Calculated properties

PBEsol+SOC predicts that CuPd2Mg6 (P-3m1, #164) has a density of electronic states g(E) within roughly 0.4 eV on either side of the Fermi level of 0.338 states/eV per atom.
HSE12s predicts that O substituting for N (site 4 of 5) in In3Ga3N5As (Cm) (1 in 15) has a density of electronic states g(E) within roughly 0.4 eV on either side of the Fermi level of 0.039 states/eV per atom.